First-principles data

Task: estimate the r²SCAN result for Y2Co3Ge (R-3m).
Answer: unit-cell parameter a 5.241 Å and cell parameter along the c axis 11.71 Å